formula & case & theory & remark & Ga 2p core-level shift with respect to the mean binding energy in the a-InGaZn4O7 interior [eV] \\
\hline
amorphous InGaZn4O7 capped with amorphous Al2O3 & Ga atom (bonded to 4 O at 1.81 to 1.89 Å; 3.0 Å into the amorphous InGaZn4O7 from the interface) in a stack & r²SCAN ΔSCF on HSE06 geometries & atoms' shifts narrowly missed their lab check; one small model of the interface & -0.28 \\